DFT-PBE run on GeO3Ti (Pm-3m, no. 221) finished: bulk modulus = 180 GPa